{"compound": "cubic rubidium cadmium trifluoride", "space_group": "Pm-3m", "system": "gallium at the cadmium position (Ga_Cd), 1 in 7", "method": "GGA-PBEsol", "substitution energy E_sub [eV]": -0.4}